Calculated properties

harmonic transition-state theory on r2SCAN+rVV10//rev-vdW-DF2 predicts that RhCl(PF₃)₂* → Rh(PF₃)₂* + Cl* on Rh(111) precovered with 5.1 H/nm² (1.57 nm² cell) (remark: the same calculation in rev-vdW-DF2 missed its lab check on clean surfaces' barriers; the slab's lower magnetic state isn't used; may be too fast, as any rise to the separated fragments isn't counted) has a log10 of the reaction probability per collision from the gas (300 °C, if the layer doesn't block it) of 0.0. LAK gives bcc W (r2SCAN structure) a product ρλ of resistivity and mean free path (constant mean free path) of 10.2 ×10⁻¹⁶ Ω m². LAK on r2SCAN geometries gives an O atom (bonded to 2 In and 1 Ga; 3.14 Å from the defect) at an O vacancy (charge +2; the missing O was bonded to 1 In and 2 Ga; nearest metals In at 1.9 Å, Ga at 2.0 Å, Ga at 2.1 Å, In at 3.3 Å and In at 3.4 Å) in non-crystalline In-Ga oxide of metal composition In:Ga = 1:2 (remark: such values missed their lab check; a learned potential made the glass; includes a lasting rearrangement of the glass) a quadrupole coupling C_Q of ¹⁷O of 2.43 MHz. scalar-relativistic LDA gives an isolated Ne⁰–Sn⁰ atom pair (lowest electronic state found, head-on collision, by centre-of-mass energy) (remark: not checked against measurements) a distance of closest approach (at 1 eV) of 1.962 Å, a distance of closest approach (at 3 eV) of 1.727 Å, a distance of closest approach (at 10 eV) of 1.460 Å, a distance of closest approach (at 30 eV) of 1.223 Å, a distance of closest approach (at 100 eV) of 0.969 Å and a distance of closest approach (at 300 eV) of 0.722 Å. rev-vdW-DF2 predicts that the reaction NH3* + Cl* → NH2* + HCl* on Al-terminated γ-TiAl(110) (remark: this method missed its lab check; a lower minimum lies just before the saddle) has an activation barrier from the separately adsorbed reactants of 1.43 eV. r2SCAN+rVV10 predicts that polar Pca2₁ ZrO₂ with cation-site fractions of 6.25% La and 6.25% Nb ((001) film at -2% biaxial strain, one quasi-random Zr28La2Nb2O64 cell) (remark: not checked against measurements) has a mean static permittivity (at fixed strain) of 26.3, a static permittivity normal to the film (at fixed strain) of 30.0, a mean optical permittivity of 5.14, a static permittivity along the long axis a (at fixed strain) of 21.8, a static permittivity along b (at fixed strain) of 27.0 and a static permittivity along the polar axis c (at fixed strain) of 30.0. r2SCAN + SOC + Boltzmann transport with a constant relaxation time gives AlB2-type BaGa2 [P6/mmm] (r2SCAN structure) (remark: the same calculation in r2SCAN missed its lab check on Hall coefficients for a constant mean free path; the mean Hall coefficient's sign depends on the scattering that is assumed; so anisotropic that a polycrystal's value can lie far from the mean) an ordinary weak-field Hall coefficient at 295 K (negative if electron-like) (field along a) of -11.4 ×10⁻¹⁰ m³/C, an ordinary weak-field Hall coefficient at 295 K (negative if electron-like) (field along c) of 37.5 ×10⁻¹⁰ m³/C and an ordinary weak-field Hall coefficient at 295 K (negative if electron-like) (averaged over directions) of 4.90 ×10⁻¹⁰ m³/C. RPBE ΔSCF on r2SCAN+rVV10 geometries gives a Ti atom (in Cl3Ti; bonded to 3 Cl, and to 2 O and Ru of the surface) of the adsorbed product of the step TiCl4 → TiCl3* + Cl* on Ru(0001)-p(2×2)-O (θ = 1/4, hcp sites) (coverage 0.99 per nm²) (remark: not checked against measurements; the product may have lower forms; less sure for a transition metal in a compound) a core-level Ti 2p3/2 binding-energy shift (relative to Ti bonded to 4 Cl in gaseous TiCl4, after adding the adsorbate-free surface's work function) of -4.14 eV. r2SCAN-D4//ωB97X-D3(BJ) gives the gas-phase ion-pair formation e⁻ + RhCp(CO)(PH3) → RhCp(PH3)⁻ + CO⁺ + e⁻ (remark: not checked against measurements) a thermochemical threshold energy at 0 K of 15.50 eV. ωB97X-D3(BJ) gives AlF₃ + CH₃CH(CH₃)OH → Al(CH₃CH(CH₃)O)F₂ + HF (protonolysis, gas phase) a Al-F distance (reacting bond in the first reactant) of 1.64 Å, a Al-F Mayer bond order (reacting bond in the first reactant) of 1.15, a Hirshfeld charge on the Al in the first reactant of 0.86 e, a H-O distance (reacting bond in the second reactant) of 0.96 Å and a H-O Mayer bond order (reacting bond in the second reactant) of 0.98. RPBE on rescaled rev-vdW-DF2 geometries gives the Si-terminated IrSi(011) slab with In substituted at one Si site 4.5 Å below the surface (axes b < a < c) (remark: the same calculation in rev-vdW-DF2 missed its lab check on pure metals; a whole plane shifted sideways, so it may depend on the slab's size) a substitution energy (In taken from gaseous InH3 minus 3/2 H2, Si returned to solid Si) of 0.42 eV. HSE06 ΔSCF on r2SCAN+rVV10 geometries predicts that a C atom (bonded to 3 H and N; one of 8 alike) of intact adsorbed Hf(NMe2)4 on amorphous InGaZnO4 with 6.9 OH per nm² (coverage 0.86 per nm²) (remark: not checked against measurements; one small patch, and a learned potential made the glass; the surface is metastable, as it has a lower form) has a core-level C 1s binding-energy shift (relative to C bonded to 3 H and N in gaseous Hf(NMe2)4) of -0.41 eV. B3LYP-D4/C-PCM predicts that the second transition state in the aqueous cleavage of the Si-O bond of Si(OH)2F-OSiH3 (a cluster model of SiO2) by water (helped by ethylenediamine) (3 further explicit waters, etchant at 1 mol/L, associative path; at this point: Si-O breaks) has a Si-O distance (bond to the leaving group) of 2.335 Å and a magnitude of the imaginary frequency of 129 cm-1. scalar-relativistic ωB97M-V gives an isolated Nb⁰–Rh⁰ atom pair (lowest electronic state found, relative to the separate atoms) (remark: not checked against measurements) an interaction energy (0.7 Å apart) of 897.9 eV, an interaction energy (0.8 Å apart) of 528.1 eV, an interaction energy (0.9 Å apart) of 308.1 eV, an interaction energy (1 Å apart) of 181.9 eV, an interaction energy (1.1 Å apart) of 108.5 eV and an interaction energy (1.2 Å apart) of 64.20 eV. ωB97M-V//ωB97X-D3(BJ) gives the gas-phase dissociative electron attachment e⁻ + InCl(NMe2) → InCl + NMe2⁻ (remark: not checked against measurements) a thermochemical threshold energy at 0 K of 0.04 eV. r2SCAN+rVV10 gives a slab model of the monoclinic Hf₀.₅Zr₀.₅O₂ (110) surface (P21/c, free-standing, 8 cation layers) (Hf and Zr in alternate planes, with 4 H2O taken up on each face per 38 Å² cell) (remark: not checked against measurements; some molecules are loosely bound and turn easily; sensitive to the arrangement of H) a spacing between cation layers 7 and 8 (counted from the face with the higher vacuum level) of 1.546 Å. r2SCAN on HSE06 geometries gives a N–N defect pair (Nᵢ–N_{C}) in 4H-CSi [P6₃mc, No. 186] (4H polytype, charge +1, spin 1/2, on the quasi-cubic site of C, about Cs symmetry, nucleus: Si with 4 C at 1.80 to 1.88 Å, 1.8 Å from the atom with the most spin, mean of 2 alike) a net spin on the atom (in its Voronoi cell) of 0.004 electrons. r2SCAN+rVV10 predicts that polar orthorhombic (Pca21) Hf0.5Zr0.5O2 with Zn on 3.12% of the cation sites and compensating vacancies on 1.56% of the O sites ((001) film at 0% biaxial strain, one quasi-random Zr16Hf15ZnO63 cell, single domain, axis 1 the long one and 3 along the polarization as counted from fluorite) (remark: not checked against measurements) has a piezoelectric constant d33,f of a clamped film (along its normal) of -3.62 pm/V. transition-state theory on r2SCAN+rVV10 gives one H2O molecule in a-SiCN:H (39 at.% H, Si₃₆N₂₂C₂₈H₅₄) (at one cell's bottleneck, centred 1.94 Å from the nearest atom of the undisturbed glass, closest contact H to H 1.90 Å) (remark: not checked against measurements; the glass is a bond-switching model; for the intact gas, which may also react with the glass; uncertain by an order of magnitude or more; a real film may be far more permeable) a log10 of the permeability in mol/(m s Pa) (that cell's, dilute gas, 200 °C) of -15.6 and a log10 of the permeability in mol/(m s Pa) (that cell's, dilute gas, 400 °C) of -15.3. r2SCAN+rVV10 gives the band of the Ge-H stretch of GeH bonded to Ge and two Si (2 modes per cell) at the reacting site before the step BH3(g) + H* → BH2* + H2(g) (at a surface Ge atom next to Ge) on Si(001)-(2×1) surface covered with adsorbed hydrogen (2.4 nm² cell) a harmonic wavenumber (intensity-weighted mean) of 2073 cm-1, an anharmonic wavenumber (Morse estimate) of 1994 cm-1 and a harmonic wavenumber with D in place of H of 1476 cm-1. r2SCAN (VASP) gives Sb_P at the ISF on the (111) plane in GaP [F4̄3m, No. 216] (charge 0) a Bader charge of Sb (on the site nearest the fault plane) of -0.4 e, a shortest Sb-Ga distance (on the site nearest the fault plane) of 2.560 Å, a displacement of Sb off its site (on the site nearest the fault plane) of 0.01 Å, a Bader charge of Sb (far from the fault) of -0.4 e, a shortest Sb-Ga distance (far from the fault) of 2.555 Å and a displacement of Sb off its site (far from the fault) of 0.00 Å. RPBE on rescaled r2SCAN geometries gives a C interstitial defect (Cᵢ) in NTa [P6̄m2, No. 187] (most stable site, C taken from diamond) (remark: not checked against measurements) a solution energy (without zero-point energy) of 5.41 eV. B3LYP-D4/C-PCM gives the aqueous cleavage of the Si-N bond of Si(NHSiH3)2(NH2)-NHSiH3 (a cluster model of silicon nitride) by H3PO4 (3 further explicit waters, etchant at 1 mol/L, associative path) (remark: this method missed its lab check; ωB97M-V's Si-N barriers are far below those from measured etch rates) a Gibbs energy rise at 25 °C (between the two points that set ωB97M-V's barrier) of 44.4 kJ/mol. LDA gives Pca2_1 HfO₂:Ce (6.25% of cation sites) with the dopants placed in successive adjacent cation planes perpendicular to the polar phase's c axis (stress-free, Hf30Ce2O64 cell, single domain, axis 1 the long one and 3 along the polarization as counted from fluorite) (remark: not checked against measurements) an elastic constant C11 of 414 GPa, an elastic constant C22 of 411 GPa, an elastic constant C33 of 391 GPa, an elastic constant C23 of 142 GPa, an elastic constant C13 of 134 GPa and an elastic constant C12 of 172 GPa.